Calculated properties

At the BLYP level, the (11-20) surface of Pb4S2SeTe [R3m] (6.6 Å film) shows an ionization potential of 4.26 eV.

At the GGA-PBEsol level, the (001) surface of RbLiF2 [C2/c] (3.9 Å film) shows an ionization potential of 6.08 eV.